Simulation summary

crystal & case & theory & remark & result \\
\hline
H-passivated Ge(100)-2×1 with each dimer atom bonded to one H & reaction Ge-H* + BCl3 → Ge-Cl* + BHCl2, 1.28 nm² cell, gas at 10 Pa & transition-state theory on r2SCAN+rVV10 & this method missed its lab check on sticking probabilities & log10 of the net rate per site in s⁻¹ at 150 °C, for this reaction in the absence of competing ones -2.9; log10 of the net rate per site in s⁻¹ at 250 °C, for this reaction in the absence of competing ones -2.3; log10 of the net rate per site in s⁻¹ at 350 °C, for this reaction in the absence of competing ones -1.8; log10 of the net rate per site in s⁻¹ at 450 °C, for this reaction in the absence of competing ones -1.5 \\
BCl₃ + SiH₂Cl₂ → BHCl₂ + SiHCl₃ (gas-phase ligand exchange) & - & ωB97X-D3(BJ) & - & ΔS_rxn at 298 K and 1 bar 5.6 J/(mol K); ΔZPE_rxn 2.2 kJ mol⁻¹ \\
excess Sn atom in non-crystalline Ta₂N & relaxed from the largest voids, mean over sites & r2SCAN & this method missed its lab check; a learned potential made the glass; the glass settled further at some sites; single hops understate the barrier to diffusion & single-hop diffusion barrier, easiest hop 2.13 eV; saddle-point solution energy of the lowest-barrier hop vs. bulk Sn 3.24 eV \\
substitutional nitrogen (N_O) with additional hydrogen near the a-Al₂O₃/a-InGaZnO₄ heterointerface & 2.5 Å into the amorphous InGaZnO4 from interface 1 & r2SCAN & one site in one model; not checked against measurements & energy released on binding a free H atom, with the defect in charge state 0 both before and after 4.49 eV; energy required to remove the H atom to a free atom, with the Fermi level at the CBM of amorphous InGaZnO₄ 3.85 eV \\